DFT results

Al<sub>3</sub>Mo<sub>3</sub>Si<sub>2</sub>Ge (C2, no. 5) | LAK (remark: doubtful: it includes the strain energy of another functional's geometry) | ΔH<sub>mix</sub> relative to MoAlGe (P3212) and MoAlSi (P3212): 3.349 meV per atom